Computed values

LAK on r²SCAN geometries predicts that a Ga atom (bonded to 5 O; 3.39 Å from the defect) at interstitial H (charge -1; as H on metal; nearest metals Ga at 1.7 Å, Zn at 1.7 Å, Ga at 3.0 Å, In at 3.3 Å and Ga at 3.4 Å) in amorphous-phase InGaZnO4 (remark: such values missed their lab check; a learned potential made the glass; the structure isn't a minimum in HSE06; usually not the lowest form at this charge) has a NQCC C_Q for Ga-71 of 25.4 MHz.